Formula & Symmetry & System & Method & Workfunction [eV] & experimental value \\
\hline
BaAuSi & P63/mmc & (10-11) surface & DFT-PBE & 3.05 & - \\
RhPb$_{2}$(110) surface & I4/mcm & - & r²SCAN+rVV10 & 4.10 & - \\
ThIr$_{2}$H$_{2}$(10$\bar{1}$0) surface & P6/mmm & - & r²SCAN+rVV10 & 4.28 & - \\
CsIr$_{2}$P$_{2}$(001) surface & I4/mmm & - & r²SCAN+rVV10 & 1.61 & - \\
La$_{2}$Os(010) surface & Pnnm & - & DFT-PBE & 2.36 & - \\
WB$_{4}$(10$\bar{1}$1) surface & P6$_{3}$/mmc & - & DFT-r2SCAN & 5.11 & - \\
Sr$_{2}$IrAu(111) surface & Fm$\bar{3}$m & - & DFT-PBE & 3.13 & - \\
Pt2Si & Pnma & (001) surface & DFT-r2SCAN & 5.00 & Pt2Si (I4/mmm): work function 5.6 eV (approximate mid-value of reported values) \\
La$_{2}$ThGe$_{2}$(110) surface & P4/mbm & - & DFT-r2SCAN & 2.99 & - \\
Th$_{3}$Ga$_{2}$(201) surface & P4/mbm & - & DFT-PBE & 3.57 & - \\
Ta$_{2}$B(101) surface & I4/mcm & - & DFT-r2SCAN & 3.56 & - \\
LuRu$_{2}$Ge$_{2}$(001) surface & I4/mmm & - & r²SCAN+rVV10 & 2.95 & - \\